* Mg3MnO4 [Pm-3m], +2% biaxial strain in the (001) plane, other dimensions held: PET-OMat-S (machine-learned potential) strain-induced change in total energy 8.085 meV per atom, average in-plane stress (σxx + σyy)/2 (tensile > 0) 5.983 GPa
* monoclinic In₃Ga₃S₂Se₄ [Cm], (001) biaxial strain, ε = -1.5%: PBE+D3(BJ) strain-induced change in total energy 2.567 meV per atom, average in-plane stress (σxx + σyy)/2 (tensile > 0) -1.015 GPa
* Sn5S3Se7 [P3m1], +3% biaxial strain in the (0001) plane, other dimensions held: rev-vdW-DF2 strain-induced change in total energy 17.20 meV per atom, average in-plane stress (σxx + σyy)/2 (tensile > 0) 3.446 GPa
* rhombohedral octalithium plumbate [R3̄], +2.25% shear deformation between [11̄00] and [0001]: PBEsol strain-induced change in total energy 0.866 meV per atom, shear stress τ 1.335 GPa
* orthorhombic ordered Zr₀.₅Ti₀.₅O₂ [Cmmm], under uniaxial strain of +2% in the [100] direction: rigid-ion Morse (force field) strain-induced change in total energy 4.491 meV per atom, uniaxial stress σ (positive in tension) 6.102 GPa
* WMo [Cmmm], +1% biaxial strain in the (001) plane: MACE-MPA-0 (machine-learned potential) strain-induced change in total energy 4.984 meV per atom, average in-plane stress (σxx + σyy)/2 (tensile > 0) 4.941 GPa
* tetragonal ordered Ba₀.₅Sr₀.₅WO₄ [I4̄], (001) biaxial strain, ε = +2.25%: LDA strain-induced change in total energy 6.369 meV per atom, average in-plane stress (σxx + σyy)/2 (tensile > 0) 2.942 GPa
* SnCSi6 [P-42m], -0.5% biaxial strain in the (001) plane: GFN1-xTB (tight binding) strain-induced change in total energy 0.417 meV per atom, average in-plane stress (σxx + σyy)/2 (tensile > 0) -0.655 GPa